PdRbKO2 [C2/m] / DFT (PBEsol) / mean atomic volume 16.7 Å³/atom